Calculated properties

- LiGeSe2 in P-1, #2: DFT (r2SCAN) work of adhesion at the interface with Ag(111) calculated with the r2SCAN functional 0.35 J/m², r²SCAN-calculated excess energy per unit area of the interface with Ag(111) 0.72 J/m², wetting ratio W_ad/2γ with Ag(111) (r²SCAN) 0.19